compound, symmetry, system, functional, remark, result
amorphous Ga-Zn oxide (Ga:Zn = 1:1), -, "O atom (bonded to 2 Ga and 1 Zn; 3.71 Å from the defect) at an O vacancy holding two H (charge 0; as two H on metals; the missing O was bonded to 2 Ga and 1 Zn; nearest metals Ga at 1.8 Å, Ga at 1.9 Å, Zn at 2.4 Å, Zn at 2.6 Å and Ga at 3.4 Å)", HSE06 on r2SCAN geometries, such values missed their lab check; a learned potential made the glass; includes a lasting rearrangement of the glass, quadrupole coupling C_Q of ¹⁷O 5.89 MHz
P-4m2 Si3Ge with 2.5×10²⁰ Ga atoms/cm³ occupying 0.694% of the Si positions, -, "ordered alloy, neutral dopant supercell, mm2 site bonded to 2 Si and 2 Ge, cell not relaxed after doping (undoped r2SCAN lattice), no spin-orbit", LAK on r2SCAN geometries, "not checked against measurements; another form is close in energy, and other methods may prefer it", shift of the valence band edge on doping (aligned at the host's cores) 0.069 eV; spectral weight kept by the valence band edge 90 %; share of the valence band edge on Ga 3.0 %; shift of the conduction band edge on doping (aligned at the host's cores) 0.020 eV; spectral weight kept by the conduction band edge 99 %; share of the conduction band edge on Ga 0.3 %
otherwise clean silicon (001)-(2×1) surface, -, "reaction Ge2H5* → GeH2* + GeH3* (decomposition of an adsorbed fragment; the group's GeH3 moves to a surface Si atom that is bonded to its site, and its Ge atom bonds to a surface Si atom that is bonded to its site) at neighbouring atoms of two dimers in one row (Si-Ge2H5 and Si-H), surface supercell of 2.36 nm²", r2SCAN+rVV10, "not checked against measurements; a state with two lone dangling bonds may have a lower, spin-polarized form; other bonds change too; the reference surface relaxed to a lower form", reaction energy 0.08 eV
clean Ge(100)-p(2×2) with buckled dimers, -, "surface Ge atom (bonded to 3 Ge, and to O of the adsorbate; 0.6 Å below the adsorbate-free surface's top heavy atom) beside the adsorbed product of the step AlMe2(OiPr) → AlMe(OiPr)* + Me*, adsorption density 0.78 nm⁻²", r2SCAN ΔSCF on r2SCAN+rVV10 geometries, "its lab check passed, but had no case like this; a 3p hole stands in for the 3d one; the product may have lower forms", "core-level Ge 3d5/2 binding energy (from the vacuum level of the adsorbate-free surface, calibrated to one measured line) 34.33 eV; core-level Ge 3d5/2 binding-energy shift (relative to the substrate's own line) 0.53 eV; initial-state part of the Ge 3d5/2 shift (relative to the substrate's own line) 0.39 eV; final-state (screening) part of the Ge 3d5/2 shift (relative to the substrate's own line) 0.14 eV"
ScAl3, "Pm-3m, cubic", "L1_2 ordered cubic structure, compression along [110] under uniaxial stress (other components relaxed)", DFT-r2SCAN, -, distance between the Al-Al neighbours that the load stretches most (at 10% compressive strain) 2.929 Å; distance between the Al-Al neighbours that the load stretches most (at 12% compressive strain) 2.941 Å; distance between the Al-Al neighbours that the load stretches most (at 14% compressive strain) 2.960 Å; distance between the Al-Al neighbours that the load stretches most (at 16% compressive strain) 2.964 Å
V_O–S complex near the a-HfO2/a-InGaZnO4 interface, -, "d_int = 0.8 Å (in a-InGaZnO4, from interface #1)", DFT-HSE06, one site in one model; a metastable level; the passivant doesn't stay bonded at the defect; includes a wider rearrangement of the stack; an unsure charge correction; this method missed its lab check, transition level above valence band of amorphous InGaZnO4 (+5/+4) 1.54 eV
bare Pt(111), -, "reaction BCl3 → BCl2* + Cl* (dissociative adsorption), 1.07 nm² cell", r2SCAN+rVV10, not checked against measurements; its electronic state is in doubt, "adsorption energy before reaction (negative if bound) -1.21 eV; reaction energy (from the separated reactants to the product) -1.21 eV; reaction energy (from the separated reactants to the product, at the best site found) -1.80 eV"
a-In–Ga–Zn–O with cation ratio In:Ga:Zn = 4:1:1, -, "In atom (with a share of the trapped electrons; neighbours O at 2.13, 2.17, 2.22, 2.32 and 2.41 Å; nearest metal In at 2.89 Å; 2.69 Å from the defect) at interstitial H (charge -1; as a hydroxyl; nearest metals In at 2.6 Å, In at 2.7 Å, In at 2.7 Å, In at 2.7 Å and In at 2.7 Å)", LAK on r2SCAN geometries, "such values missed their lab check, which had only other elements; a learned potential made the glass; the structure isn't a minimum in HSE06; it may ionize in a larger cell; metals trap two of the electrons, and in HSE06 such forms are almost never as stable as charge +1", quadrupole coupling C_Q of ¹¹⁵In -154 MHz; field-gradient asymmetry η 0.70
a-In–Ga–Zn–O with cation ratio In:Ga:Zn = 1:4:1, -, "O atom (bonded to 3 Ga; 3.25 Å from the defect) at interstitial H (charge +1; as a hydroxyl; nearest metals Ga at 2.5 Å, Ga at 2.6 Å, Ga at 2.6 Å, Ga at 3.1 Å and Ga at 3.2 Å)", DFT-r2SCAN, "not checked against measurements; a learned potential made the glass; without the cell's charged background, about 0.2 eV higher per unit of positive charge; with the core hole its sign may differ", initial-state O 1s binding-energy shift (relative to its element's mean in the defect-free film) 0.99 eV; initial-state O 1s binding-energy shift (relative to the same atom without the defect) 0.21 eV
Co, "Fm-3m, cubic", "N_i, supercell with 108 lattice sites", DFT-r2SCAN, not checked against measurements; r2SCAN overstates cobalt's moment, "site preference energy (by which it's more stable than N off-centre on a vacant Co site, with any replaced atom going to the bulk) 1.12 eV"
Rh (fcc) sigma-7 (321)[-111] symmetric tilt grain boundary with Ni solute, -, solute coverage of one atom per 0.81 nm², DFT-r2SCAN, not checked against measurements; the host has moments that may be an artifact, free-surface segregation energy from a substitutional site in bulk Rh (negative if bound) (solute at its most stable site on either fracture surface) -0.43 eV
Nb dissolved interstitially in amorphous silicon nitride SiN:H with 20% H, -, Fermi level in the centre of the gap, r2SCAN+rVV10 on r2SCAN geometries, not checked against measurements; the glass is a bond-switching model; no lower charge was tried, most stable charge state 0.00 e
amorphous InGaZnO4 quenched at 270 K/ps, -, metal with a share of the trapped electrons at interstitial H (charge -1; with two electrons trapped on metals), HSE06 ΔSCF on r2SCAN geometries, not checked against measurements; a learned potential made the glass; some sites may ionize in a larger cell; some sites aren't minima in HSE06; some sites include a lasting rearrangement of the glass; most sites are probably less stable than at charge +1, scatter (1σ) of the core-level In 3d binding-energy shift (over 38 sites where that is In) 0.30 eV
reaction SiH4* + Cl* → SiH3* + HCl* on Ni-terminated δ-Ni2Si(100) (axes b < a < c) precovered with 5.7 Cl per nm², -, A = 1.05 nm², harmonic transition-state theory on r2SCAN+rVV10//rev-vdW-DF2, "the same calculation in rev-vdW-DF2 missed its lab check on clean surfaces' barriers; an adsorbed state may be short-lived; the barrier may be too high, as the path starts above the reactants' lowest state", "log10 of the backward rate constant in s⁻¹ (300 °C, per site at unit coverages) 1.3"
rearranged form of amorphous SiO2 with F, -, "one impact of a neutral 25 eV Ar atom, incident along the normal, aimed at a point 0.1 Å from the highest Si atom, on a line that passes 0.89 Å from F 0.8 Å above the top and 0.10 Å from Si 0.4 Å below the top, slab at 0 K, at the moment of the greatest force on the projectile", DFT-r2SCAN, "not checked against measurements; one trajectory, not a mean; a learned potential made the glass", potential energy (relative to the slab at rest and the projectile far away) 7.09 eV
gas-phase oxidative-addition pathway from RhCl3 + CH4 to RhH(CH3)Cl3, -, -, ωB97X-D3(BJ), "a ground state's spin is unsure; a species has a lower, rearranged form; a species is a high-lying triplet, not what would really form", reaction entropy at 298 K and 1 bar -120.2 J/(mol K); zero-point contribution to the reaction enthalpy -0.7 kJ/mol
GaP (F-43m) with Ge on 6.25% of the P sites (1.5×10²¹ cm⁻³), -, "periodic array of neutral dopants, at the undoped r2SCAN lattice, no spin-orbit coupling", HSE06 on r2SCAN geometries, not checked against measurements, spectral weight kept by the unfolded band (at the Fermi surface) 64 %; share of the band on Ge (at the Fermi surface) 15 %; share of the band on the replaced atom before doping (at the Fermi surface) 4.5 %
Si3H8* dissociation into SiH3SiH2SiH2* and H* on Si-terminated Mo3Si(110) with 8.9 preadsorbed Cl atoms per nm², -, A = 1.35 nm², harmonic transition-state theory on RPBE//rev-vdW-DF2, "the barrier may be too high, as the path starts above the reactants' lowest state; the saddle has no imaginary mode on a rigid slab; the layer rearranges into a higher form than its reference, and a lower one may exist; the barrier may be too low, as DFT didn't follow the whole path; the reactant is unbound in this method, so this means little", log10 of the forward rate constant in s⁻¹ (200 °C) -16.6; log10 of the forward rate constant in s⁻¹ (300 °C) -11.8; log10 of the forward rate constant in s⁻¹ (400 °C) -8.5
monoclinic HfO2, P21/c, "Nb on Hf's site next to Sn on Hf's site, charge +1, atom: Sn with 7 O at 2.02 to 2.52 Å, part of the defect", HSE06 ΔSCF on r2SCAN geometries, "such values missed their lab check, which had only other elements", core-level Sn 3d binding-energy shift (relative to Sn on Hf's site at charge 0) 0.18 eV
unsupported 3-cation-layer ZrO2 (-111) slab cleaved from the monoclinic P21/c phase, -, "4 H2O(ads) per side per cell, cell area 44 Å²", HSE06 on r2SCAN+rVV10 geometries, not checked against measurements; some molecules are loosely bound and turn easily; sensitive to the arrangement of H, "magnitude of the difference between its faces' vacuum levels 0.06 eV; change in ionisation energy from the bare film (from the bulk band edge, mean of both faces) -1.54 eV"
gaseous InBr3(OMe2), -, name: tribromo(dimethyl ether)indium, binary-encounter-Bethe (BEB) theory on G0W0 levels//ωB97X-D3(BJ), not checked against measurements, total electron-impact ionization cross section at 12 eV 1.36 Å²; total electron-impact ionization cross section at 15 eV 4.90 Å²; total electron-impact ionization cross section at 20 eV 10.4 Å²; total electron-impact ionization cross section at 30 eV 17.7 Å²; total electron-impact ionization cross section at 50 eV 23.3 Å²; total electron-impact ionization cross section at 70 eV 24.2 Å²
"Ru at the Mo/TaN coincidence phase boundary, (110) plane of Mo against the N-terminated (0001) plane of WC-type TaN", -, "lowest-energy site, one solute atom per 1.05 nm², 15:14 surface unit cell match, twist angle 0.4°, TaN strain 1.4% and -0.7%", DFT-r2SCAN, "an idealized interface, with no sites tried inside the TaN", shortest Ru-Mo distance from the solute 2.67 Å; shortest Ru-N distance from the solute 3.67 Å; Bader charge of the Ru solute -0.84 e; Hirshfeld magnetic moment of the Ru solute 0.00 μB; Voronoi volume of the Ru solute 15.8 Å³
Ru2Al3, I4/mmm, "free-standing 0.75 nm diameter [100] nanowire, 10 atoms per repeat, as Al6Ru4", PBEsol on rescaled r2SCAN geometries, functionals differ widely on its moments, density of states at the Fermi level 0.848 states/(eV atom)
4H-SiC, -, "C_Si–Cl_C center, hexagonal C site plus cubic (k) Si site, M(q = +1) = 0 μ_B, M(q = 0) = 1 μ_B", DFT-HSE06, depends on the cell's size, transition level above valence band (+1/0) 2.64 eV; transition level below conduction band (+1/0) 0.50 eV
β-Ga2O3, "C2/m, monoclinic", "Hf_Ga–Vac_Ga center, charge 0, spin 1, on the Ga site with 4 O at a mean 1.84 Å and the Ga site with 4 O at a mean 1.84 Å, about C2h symmetry, nucleus: Ga with 4 O at 1.82 to 1.86 Å, 4.28 Å from the atom with the most spin, mean of 2 alike", r2SCAN on HSE06 geometries, -, quadrupole coupling eQVzz/h of ⁶⁹Ga 15.0 MHz; net spin on the atom (in its Voronoi cell) 0.000 electrons
ordered Mg0.75Cd0.25Te, "P-43m, cubic", "P_Mg, ordered alloy", DD-RSH-CAM, -, "distance from the P atom to its nearest neighbour, Te (charge +3) 2.50 Å; displacement of the P atom from the lattice site (charge +3) 0.03 Å; distance from the P atom to its nearest neighbour, Te (charge +2) 2.60 Å; displacement of the P atom from the lattice site (charge +2) 0.02 Å; distance from the P atom to its nearest neighbour, Te (charge +1) 2.69 Å; displacement of the P atom from the lattice site (charge +1) 0.01 Å"
WOCl4 adsorbate on a tetragonal WSi2(112) slab with Si termination and a pre-existing H adlayer of 7.2 atoms nm⁻², -, A = 1.24 nm², RPBE//rev-vdW-DF2, "the same calculation in rev-vdW-DF2 missed its lab check on clean surfaces; the layer rearranges into a higher form than its reference, and a lower one may exist", adsorption energy (negative if bound) 0.14 eV
hafnon (HfSiO4), -, "N_O–Y_Hf center, charge 0, spin 1, about Cs symmetry, nucleus: Y with 7 O at 2.19 to 2.38 Å and 1 N at 2.68 Å, part of the defect, 2.68 Å from the atom with the most spin", PBEsol on HSE06 geometries, the isotropic part lacks core polarization, isotropic ⁸⁹Y hyperfine coupling a 1.12 MHz; axial ⁸⁹Y hyperfine coupling b (A∥ = a + 2b) -1.21 MHz
Ir(CH2CH)(ads) → Ir(ads) + CH2CH(ads) on Ir(100), -, -, rev-vdW-DF2, this method missed its lab check, activation barrier from the adsorbed reactant 0.44 eV
alpha-GaN, -, "Li_Ga–F_i center, spin state with total moment 1 μB for defect charge 0 and 0 μB for defect charge -1", HISS + one-dimensional multiphonon theory with HSE06 coupling, "the same atoms are lower as another defect; such values missed their lab check badly, and real capture can be far faster", direct multiphonon capture cross-section at 300 K (electron capture at charge 0) 4.8e-24 cm²
PdSi, "Pnma, orthorhombic", "MnP-type phase, lattice parameters b < a < c, shear deformation in the (010)[100] system with relaxation of the other stresses", DFT-r2SCAN, -, stiffness of the softest long-wavelength acoustic wave (at 17.5% shear strain) 4.5 GPa
SiO2 on the polar faces of GaN, -, Ga atom (bonded to 2 O at 1.78 to 1.95 Å and 2 N at 1.92 to 1.93 Å; 2.0 Å from the defect's centre; 0.7 Å into the GaN from the interface at the Ga face (0001) of GaN) at an N vacancy (charge -1; 1.3 Å into the GaN from the interface at the Ga face (0001) of GaN) in a stack, HSE06 ΔSCF, atoms' shifts narrowly missed their lab check; one small model of the interface; atoms move off their sites, core-level Ga 2p binding-energy shift (relative to the mean line inside the GaN without the defect) -0.46 eV